First-principles data

* Al(CH3)F2 surface species on an Al3Ta(110) slab with aluminum termination: rev-vdW-DF2 shortest bond from adsorbate Al to surface Ta 2.81 Å, shortest bond from adsorbate Al to surface Al 2.87 Å, shortest bond from adsorbate F to surface Al 1.89 Å, Al-C bond length within the adsorbate 1.96 Å, C-H bond length within the adsorbate 1.10 Å, Al-F bond length within the adsorbate 1.86 Å